{"formula": "amorphous InGaZnO4 quenched at 270 K/ps", "case": "Zn atom (bonded to 4 O and 1 H; to 4 O without the defect; 1.84 Å from the defect) at an O vacancy holding one H (charge +1; as H on metal; the missing O was bonded to 1 In, 1 Ga and 2 Zn; nearest metals Ga at 1.9 Å, Zn at 2.0 Å, In at 2.1 Å, Zn at 2.6 Å and Ga at 3.5 Å)", "xc": "HSE06 on r2SCAN geometries", "remark": "such values missed their lab check; a learned potential made the glass", "quadrupole coupling C_Q of ⁶⁷Zn [MHz]": -13.9}